DFT results

kyanite (Al₂SiO₅) [P1̄], uniaxial strain ε = +3% along [010] | rigid-ion Morse (force field) | strain energy E_s: 7.381 meV/atom | longitudinal stress in uniaxial tension (+) or compression (−): 8.551 GPa
LuPt₂Al₂ [P4/nmm], uniaxial strain ε = -1% along [110] | PET-OMat-S (machine-learned potential) | strain energy E_s: 0.829 meV/atom | longitudinal stress in uniaxial tension (+) or compression (−): -1.465 GPa
InGa₂ [I4/mmm], (001) in-plane biaxial strain of +3% | r2SCAN (remark: doubtful: the k-mesh, or the interpolation on it, may be too coarse) | strain energy E_s: 9.863 meV/atom | mean in-plane normal stress in the tension-positive convention: 2.103 GPa
CdHg₃Te₄ [I4̄2m], (100) in-plane biaxial strain of +2% | PET-OMAD-S (machine-learned potential) | strain energy E_s: 2.426 meV/atom | mean in-plane normal stress in the tension-positive convention: 0.595 GPa
CrPt₄Ni₃ [I4/mmm], uniaxial strain ε = -1.2% along [001] | LDA | strain energy E_s: 1.274 meV/atom | longitudinal stress in uniaxial tension (+) or compression (−): -2.511 GPa
In3Ga2As5 [C2], -1.2% biaxial strain in the (100) plane | PET-OMat-S (machine-learned potential) | strain energy E_s: 2.043 meV/atom | mean in-plane normal stress in the tension-positive convention: -1.037 GPa
gamma′-trinickel aluminide [Pm3̄m], uniaxial strain ε = +1.6% along [111] | PET-OMat-S (machine-learned potential) | strain energy E_s: 2.711 meV/atom | longitudinal stress in uniaxial tension (+) or compression (−): 4.787 GPa
Ga3Al3As2Sb4 [P3m1], -2.4% biaxial strain in the (10-10) plane | optPBE-vdW | strain energy E_s: 11.18 meV/atom | mean in-plane normal stress in the tension-positive convention: -2.679 GPa
AlBiS [Cmc21], -3% biaxial strain in the (001) plane | MACE-MPA-0 (machine-learned potential) | strain energy E_s: 14.02 meV/atom | mean in-plane normal stress in the tension-positive convention: -2.876 GPa
Ta₃Ni₄ [I4/mmm], ε = +2% along [100], all other strain components zero | MACE-MPA-0 (machine-learned potential) | strain energy E_s: 3.718 meV/atom | longitudinal stress in uniaxial tension (+) or compression (−): 4.192 GPa
BaSr₃Zr₄O₁₂ [P4̄2m], (001) in-plane biaxial strain of +1% | rigid-ion Morse (force field) | strain energy E_s: 2.835 meV/atom | mean in-plane normal stress in the tension-positive convention: 3.114 GPa
Ca₃NiMnO₆ [R3̄c], (112̄0) in-plane biaxial strain of -3.6% | MACE-MPA-0 (machine-learned potential) (remark: not the ground state) | strain energy E_s: 25.60 meV/atom | mean in-plane normal stress in the tension-positive convention: -10.25 GPa
Ag₂HgSnSTe₃ [Cm], +1.6% equibiaxial strain in (010), other strain components zero | OFR2 | strain energy E_s: 3.972 meV/atom | mean in-plane normal stress in the tension-positive convention: 1.396 GPa
Hf₂TiW₃C₂ [P3m1], (0001) in-plane biaxial strain of +1.5% | PET-OMat-S (machine-learned potential) | strain energy E_s: 7.273 meV/atom | mean in-plane normal stress in the tension-positive convention: 5.047 GPa
Y3NiLiCuAl3 [P-62c], +2.4% biaxial strain in the (0001) plane | CHGNet 0.3.0 (machine-learned potential) | strain energy E_s: 3.416 meV/atom | mean in-plane normal stress in the tension-positive convention: 0.994 GPa
AlGaS2Te [Pmm2], +3% shear strain between [100] and [001] | PBEsol | strain energy E_s: 1.500 meV/atom | shear stress τ: 0.635 GPa